First-principles data

crystal & symmetry & system & functional & free path beyond which half of the heat is carried at 300 K by the Boltzmann equation in a learned potential [nm] \\
\hline
zircon-type scandium vanadate & I4_1/amd & temperature: 300 & Boltzmann equation in PET-OMAD (on a structure that the potential relaxed and DFT didn't) & 2.8 \\
GaAl2N3 & P3m1 & temperature: 300 & Boltzmann equation in PET-MAD (on a structure that the potential relaxed and DFT didn't) & 133.6 \\